Calculated properties

Ba2InSbSe5 (P21)
functional: DFT-r2SCAN
lattice constant a: 4.322 Å
lattice constant b: 13.26 Å
lattice constant c: 9.848 Å